The recoil ejection of Cl from the surface of H-covered Si(111) (one H on each first-layer Si) after incorporating 2.6 HCl units per nm² of surface (one trajectory with 3.997 eV imparted along the outward normal to the topmost atom, Cl, held to the surface by 1 Cl-Si bond, 1.15 nm² surface cell at 0 K) was studied in r2SCAN molecular dynamics, where its magnetic moment within the Cl's atomic spheres (at 12.9 fs) equals 0.00 μB, its magnetic moment within the Cl's atomic spheres (at 23.67 fs) equals 0.00 μB, its magnetic moment within the Cl's atomic spheres (at 39.07 fs) equals 0.00 μB, its magnetic moment within the Cl's atomic spheres (at 65.47 fs) equals 0.00 μB, its magnetic moment within the Cl's atomic spheres (at 98.47 fs) equals 0.06 μB and its magnetic moment within the Cl's atomic spheres (at 212.87 fs) equals 0.07 μB.